[r²SCAN-D4//ωB97X-D3(BJ)] gas-phase abstraction Ru(cod)(CO)3 + CH3 → Ru(cyclo[CH2CH2CHCHCH2CHCHCH])(CO)3 + CH4, cod: 1,5-cyclooctadiene (remark: the same calculation in ωB97M-V missed its lab check on activation energies): enthalpy of activation at 298 K (doublet pathway, from separated reactants) = 12.9 kJ/mol
[ωB97M-V/C-PCM//B3LYP-D4] HO2⁻-driven oxidation in aqueous medium of the Ge–Si bond in a cluster mimicking SiGe beneath a native oxide film (Ge(OSiH3)3-SiH3), 3 further explicit waters, etchant at 1 mol/L, multistep oxidation (remark: this method missed its lab check; the change with temperature is unreliable; another path, with a much lower barrier, may be taken instead; ωB97M-V's barriers for Ge and SiGe are far above those from measured etch rates): base-10 logarithm of the per-bond Eyring rate in s⁻¹ at 80 °C and an etchant concentration of 1 mol L⁻¹ = 3.6
[r²SCAN+rVV10 on rescaled rev-vdW-DF2 geometries] inward diffusion of N at the Mo/Si-terminated tetragonal MoSi2(110) surface, the most weakly bound atom of an adsorbed layer of 9.3 N atoms/nm² (5 per cell), with the others left on the surface, from its most stable site on the surface to that up to 2.15 Å deep (remark: not checked against measurements; the layer reconstructs the surface, and other reconstructions may be lower; metastable, as a structure with another adatom moved lies lower; a whole plane shifted sideways, so it may depend on the slab's size): overall energy barrier without zero-point correction = 1.25 eV
[DD-PBE0 on HSE06 geometries] wurtzite ZnO (space group P6_3mc), gallium–nitrogen complex (GaZn–NO), charge +1, spin 1/2, about Cs symmetry, nucleus: O with 1 Ga at 1.88 Å and 3 Zn at 2.02 to 2.04 Å, 3.03 Å from the atom with the most spin: isotropic ¹⁷O hyperfine constant A_iso = -1.79 MHz, ¹⁷O anisotropic hfi parameter (A∥ − a)/2 = -2.78 MHz, ¹⁷O nuclear quadrupole coupling e²Qq/h = -1.97 MHz, spin-up minus spin-down electron count in the atom's Voronoi cell = 0.014 electrons
[RPBE//rev-vdW-DF2] SiH3Cl on Si-terminated Mo3Si(110) with a preadsorbed N(CH3)2 density of 3.7 × 10¹⁴ cm⁻², 1.35 nm² cell (remark: the same calculation in rev-vdW-DF2 missed its lab check on clean surfaces; an adsorbed state may be short-lived; the search may have missed a lower arrangement of the layer): adsorption energy E_ads (negative = bound) = -0.30 eV, ΔE_ads relative to the clean surface (positive = weaker adsorption) = 0.59 eV
[binary-encounter-Bethe (BEB) theory on G0W0 levels//ωB97X-D3(BJ)] gaseous Pd(NH2)(acac), name: (acetylacetonato)(amido)palladium (remark: not checked against measurements): total EI cross section (10 eV) = 0.486 Å², total EI cross section (12 eV) = 1.77 Å², total EI cross section (15 eV) = 4.24 Å², total EI cross section (20 eV) = 9.54 Å², total EI cross section (30 eV) = 17.2 Å², total EI cross section (50 eV) = 23.8 Å²
[optB88-vdW//rev-vdW-DF2] SiF/HfSi(210) (Si termination, lattice parameters b < c < a) (remark: the same calculation in rev-vdW-DF2 missed its lab check; some starts fell apart, so it may be short-lived): formation energy taking HF(g), SiH4(g) and H2(g) as reference states = -1.26 eV
[r²SCAN on r²SCAN+rVV10 geometries] α-cristobalite SiO2 (101) with silanol number αOH = 4.9 nm⁻² (single silanols), W atom (bonded to 5 Cl, and to O of the surface) of intact adsorbed WCl5, coverage 0.61 per nm²: ground-state partial charge on W from Bader analysis = 2.31 e, final-state Bader charge of W, including the core-hole charge = 2.05 e, site-resolved W spin moment in the electronic ground state = 0.80 μ_B, W local magnetic moment (spin part, with core hole) = 0.68 μ_B, Bader electron gain ΔN of the adsorbate in response to core ionization (overestimates the transferred charge) = 0.15
[binary-encounter-Bethe (BEB) theory on G0W0 levels//ωB97X-D3(BJ)] gaseous BCl(NMe2)2, name: chlorobis(dimethylamino)borane (remark: not checked against measurements): incident electron energy at maximum ionization cross section = 73 eV
[r²SCAN-D4//ωB97X-D3(BJ)] gaseous SeH(hmds), name: (bis(trimethylsilyl)amido)hydridoselenium (remark: not checked against measurements): vertical ionization energy = 8.17 eV, adiabatic ionization energy (AIE) = 7.12 eV, adiabatic electron affinity = 1.05 eV, vertical detachment energy of the anion = 2.62 eV
[DFT-HSE06] substitutional C on an O site with added F near the amorphous HfO2/amorphous InGaZnO4 interface, 6.1 Å into the amorphous InGaZnO4 from interface 1 (remark: one site in one model; includes a wider rearrangement of the stack; an unsure charge correction; not checked against measurements): ΔE_pass relative to F2 molecules, EF at mid-gap of a-InGaZnO4 (negative = exothermic) = -2.22 eV, passivation reaction energy with HF as source and 1/2 H2 as by-product, EF at mid-gap of amorphous InGaZnO4 (negative if exothermic) = 0.69 eV
[harmonic transition-state theory on rev-vdW-DF2] the reaction CH2CH* → CH2* + CH* on Al/Cu-terminated η2-CuAl(001) (axes b < c < a) (remark: this method missed its lab check on barriers): log10 of the forward rate coefficient in s⁻¹ at 200 °C = -4.4, log10 of the forward rate coefficient in s⁻¹ at 300 °C = -1.3, log10 of the forward rate coefficient in s⁻¹ at 400 °C = 0.9, log10 of the reverse rate constant in s⁻¹ at 300 °C, per site at unit coverages = -1.8
[ωB97M-V/SMD//B3LYP-D4] the aqueous cleavage of the Si-O bond of Si(OH)3-OSi(NH2)3 (a cluster model of silicon oxynitride) by water, 3 further explicit waters, in pure water, associative path (remark: this method missed its lab check): electronic energy of the exit-channel complex relative to the separated-reactant asymptote = -42.6 kJ/mol
[G0W0@ωB97X-D3(BJ)//ωB97X-D3(BJ)] gaseous NiF(dmap), name: (1-dimethylamino-2-propoxo)fluoronickel (remark: not checked against measurements): binding energy of occupied level 25, counted from the highest, with levels of like energy grouped = 14.2 eV, binding energy of occupied level 26, counted from the highest, with levels of like energy grouped = 14.4 eV, binding energy of occupied level 27, counted from the highest, with levels of like energy grouped = 14.6 eV, binding energy of occupied level 28, counted from the highest, with levels of like energy grouped = 14.9 eV, binding energy of occupied level 29, counted from the highest, with levels of like energy grouped = 15.0 eV, binding energy of occupied level 30, counted from the highest, with levels of like energy grouped = 15.3 eV
[DFT-PBEsol] Ir (space group Fm-3m), Ag solute atom at the (111) surface, unreconstructed, with the B step (close-packed, with a triangular microfacet), on the vicinal (332) surface with terraces 12.5 Å wide, one Ag per 8.1 Å of step, with Ag in place of a step-edge Ir atom (remark: converged only to about 0.04 eV): ΔΦ relative to the clean surface = -0.07 eV
[DFT-r2SCAN] Ga_As near the interface of pseudomorphic In0.5Ga0.5As on InP(001), 1.0 Å into the In0.5Ga0.5As from interface 1, at a site bonded to 1 Ga + 3 In (remark: one site in one model; shallow levels aren't counted): charge state stable throughout the band gap of In0.5Ga0.5As = 0.00 e
[PW6B95-D3(BJ)//ωB97X-D3(BJ)] homogeneous gas reaction GeH4 + SiHCl → GeH3SiH2Cl (bond insertion) (remark: the same calculation in ωB97M-V missed its lab check on activation energies; a lower saddle may exist): ΔH‡ (298 K, singlet path, vs. separated reactants) = -0.5 kJ/mol
[HSE06 ΔSCF on r²SCAN geometries] BN (space group F-43m), O on N's site next to Si on B's site, charge 0, atom: B with 3 N at 1.53 to 1.75 Å and 1 Si at 2.05 Å, 2.1 Å from the defect (remark: such values missed their lab check, which had only other elements): B 1s binding energy shift with respect to the pristine bulk = -2.03 eV
[G0W0@ωB97X-D3(BJ)//ωB97X-D3(BJ)] gaseous Al(CF3), name: (trifluoromethyl)aluminium (remark: not checked against measurements): binding energy of occupied level 2, counted from the highest, with levels of like energy grouped = 12.9 eV, binding energy of occupied level 3, counted from the highest, with levels of like energy grouped = 14.7 eV, binding energy of occupied level 4, counted from the highest, with levels of like energy grouped = 15.2 eV, binding energy of occupied level 5, counted from the highest, with levels of like energy grouped = 16.2 eV, binding energy of occupied level 6, counted from the highest, with levels of like energy grouped = 18.7 eV, binding energy of occupied level 7, counted from the highest, with levels of like energy grouped = 19.3 eV
[G0W0@ωB97X-D3(BJ)//ωB97X-D3(BJ)] gaseous NbCl5(AsH3), name: (arsine)pentachloroniobium (remark: not checked against measurements): binding energy of occupied level 7, counted from the highest, with levels of like energy grouped = 14.0 eV, binding energy of occupied level 8, counted from the highest, with levels of like energy grouped = 14.0 eV, binding energy of occupied level 9, counted from the highest, with levels of like energy grouped = 14.2 eV, binding energy of occupied level 10, counted from the highest, with levels of like energy grouped = 14.6 eV, binding energy of occupied level 11, counted from the highest, with levels of like energy grouped = 22.1 eV, binding energy of occupied level 12, counted from the highest, with levels of like energy grouped = 24.7 eV
[ωB97X-D3(BJ)] gaseous SiBr3OCH2CH3: molecular dipole moment = 2.15 D
[LDA on r²SCAN+rVV10 geometries] Pca2_1 ZrO2 (001) slab in vacuum (6 cation layers), polar axis c, 1×2 cell, with 2 × (OH⁻ added on the positive face and H⁺ added on the negative face), doped with 1 Hf for Zr per 53 Å² cell, dopants in the outermost cation layer at the polarization's negative face (remark: not checked against measurements; sensitive to the arrangement of H): doping-induced change in the vacuum level difference (positive polar surface minus negative polar surface) = -0.01 eV
[HSE06 on r²SCAN geometries] amorphous In-Ga-Zn oxide (In:Ga:Zn = 3:2:1), O atom (bonded to 2 Ga and 1 Zn at 1.86 to 1.93 Å), defect-free, quenched sample 7 (remark: such values missed their lab check; a learned potential made the glass): C_Q(¹⁷O) = 5.18 MHz
[DFT-r2SCAN] amorphous In-Ga-Zn oxide (In:Ga:Zn = 1:3:6), O atom (bonded to 1 Ga and 3 Zn; 3.96 Å from the defect) at an O vacancy (charge +2; the missing O was bonded to 1 In, 1 Ga and 2 Zn; nearest metals Ga at 2.2 Å, Zn at 2.2 Å, Zn at 2.3 Å, In at 2.5 Å and Zn at 2.9 Å) (remark: such values missed their lab check; a learned potential made the glass): C_Q(¹⁷O) = 3.24 MHz, EFG tensor asymmetry = 0.39
[PBEsol ΔSCF on r²SCAN+rVV10 geometries] OH-terminated anatase TiO2(001) (4.7 terminal OH nm⁻²), Cl atom (bonded to Zr) of intact adsorbed ZrCl4, coverage 0.78 per nm² (remark: its lab check passed, but had no case like this; the real surface's full reconstruction is left out): Cl 2p3/2 binding energy (referenced to the vacuum level of the adsorbate-free surface, calibrated to one measured line) = 203.22 eV
[TASK on r²SCAN geometries] ZnTe (F-43m) with I on 3.12% of the Te sites (5.6×10²⁰ cm⁻³), periodic array of neutral dopants, at the undoped r2SCAN+rVV10 lattice, no spin-orbit coupling (remark: not checked against measurements): Fermi level position above the conduction band edge of the undoped host in the rigid-band approximation (RBA) at the same electron count = 0.473 eV, D(EF) for rigid bands of the pure host at matched electron density = 3.8e+21 per eV per cm³
[LAK on r²SCAN geometries] a-InGaZnO (In:Ga:Zn = 4:1:1), O atom (bonded to 1 In and 2 Zn; 3.85 Å from the defect) at interstitial H (charge +1; as a hydroxyl; nearest metals Ga at 2.7 Å, Ga at 2.7 Å, In at 2.8 Å, In at 2.8 Å and In at 3.0 Å) (remark: such values missed their lab check; a learned potential made the glass): C_Q(¹⁷O) = 4.92 MHz
[DFT-r2SCAN] Ga2O3 in the amorphous state, Ga atom (bonded to 5 O at 1.89 to 2.16 Å) (the higher in coupling of 2 such), defect-free, quenched sample 6 (remark: such values missed their lab check; a learned potential made the glass): ⁷¹Ga C_Q = 20.0 MHz, EFG tensor asymmetry = 0.37
[DD-RSH-CAM] Ga3AlP4 (space group P-43m), chromium substituting for gallium (CrGa), an ordered alloy (remark: this method missed its lab check): max. stable charge state q = 1 e
[binary-encounter-Bethe (BEB) theory on G0W0 levels//ωB97X-D3(BJ)] gaseous InCl2(hmds), name: (bis(trimethylsilyl)amido)dichloroindium (remark: not checked against measurements): total EI cross section (10 eV) = 0.0932 Å², total EI cross section (12 eV) = 0.959 Å², total EI cross section (15 eV) = 5.09 Å², total EI cross section (20 eV) = 14.3 Å², total EI cross section (30 eV) = 26.8 Å², total EI cross section (50 eV) = 36.5 Å²
[DFT-PBEsol] rutile cell of 16 TiO2 formula units with substitution of 1 Zn for Ti and 2 F for O, lowest arrangement found, stress-free, space group Cm, the ideal rutile cell's axes a ≤ b (remark: not checked against measurements; functionals disagree on whether it's polar; the cell is polar, so this may be a frozen ferroelectric's response; undoped rutile TiO2 comes out much too soft; includes local shifts around the defects): ionic polarisation (point-charge model, formal valences) = 4.9 μC cm⁻²
[DFT-r2SCAN] CoSi2 (space group Fm-3m), palladium substituting for cobalt (PdCo), rich limits set by the pure elements or spontaneous vacancies, ignoring other compounds (remark: not checked against measurements): heat of solution of bulk palladium at the Co-rich limit = 0.50 eV, heat of solution of bulk palladium at the Si-rich limit = -0.73 eV